First-principles data

Calculations on the reaction [C4H9S]* + MoCl5 → Cl* + [C4H9S]MoCl4 at a full inhibitor layer of butanethiol (bound by BuSH + OH* → C4H9S* + H2O; 3.3 per nm²) on a-HfO2 with an OH site density of 6.7 sites/nm² (1.19 nm² cell) with rev-vdW-DF2//r2SCAN+rVV10 (remark: not checked against measurements; one patch of a glass that a learned potential made; the separated products may be too high) yield a ΔE_rxn (separated reactants → separated products) of -0.71 eV. Calculations on the reaction Cu(hfac)* → Cu* + hfac* on Cu(111) (hfac: hexafluoroacetylacetonate) with r2SCAN+rVV10//rev-vdW-DF2 (remark: this method puts whole depositions too far uphill) yield a ΔE_rxn (species adsorbed separately) of 0.56 eV. Calculations on the reaction HMe-amd* → Me-amd* + H* on Ru/Si-terminated CsCl-type RuSi(110) (HMe-amd: N,N'-dimethylacetamidine, Me-amd: N,N'-dimethylacetamidinate) with rev-vdW-DF2 (remark: not checked against measurements) yield a ΔE_rxn (species adsorbed separately) of -0.32 eV. Calculations on the reaction SiClI* → SiI* + Cl* on Si-terminated NbSi2(10-12) with rev-vdW-DF2 (remark: not checked against measurements; a pose with a barely broken bond is lower) yield a ΔE_rxn (species adsorbed separately) of -0.85 eV. With optB88-vdW//rev-vdW-DF2, we obtain for the PF2* → PF* + F* step on the Si-terminated RhSi(011) slab (MnP prototype, axes b < a < c) (remark: not checked against measurements) a ΔE_rxn (species adsorbed separately) of -1.13 eV. Calculations on the reaction O-H* + Mo(NtBu)2(NMe2)2 → O-Mo(NtBu)2(NMe2)* + HNMe2 (Mo(NtBu)2(NMe2)2 = bis(tert-butylimido)bis(dimethylamido)molybdenum) at a full inhibitor layer of acetylacetone (enol) (bound by Hacac + OH* → C5H7O2* + H2O; 3.6 per nm²) on a-Al2O3 with an OH site density of 7.2 sites/nm² (1.11 nm² cell) with HSE06-D3(BJ)//r2SCAN+rVV10 (remark: not checked against measurements; a surface atom is drawn up, over an unknown barrier; one patch of a glass that a learned potential made; the slab has a lower form) yield an adsorbed-product state energy with respect to the isolated reactants of 0.36 eV and a ΔE_rxn (separated reactants → separated products) of -0.18 eV. With rev-vdW-DF2, we obtain for the reaction Ru(cyclo[CCHCHCHCH])(Cp)* → Ru(Cp)* + cyclo[CCHCHCHCH]* on Ru(0001) (remark: this method puts whole depositions too far uphill) a ΔE_rxn (species adsorbed separately) of 0.47 eV. With r2SCAN+rVV10//rev-vdW-DF2, we obtain for the reaction Al(CH3)2* + CuI* → Al(CH3)2I* + Cu* on Al-terminated θ-CuAl2(001) (remark: this method puts whole depositions too far uphill; the surface itself rearranges) a ΔE_rxn (species adsorbed separately) of -0.04 eV.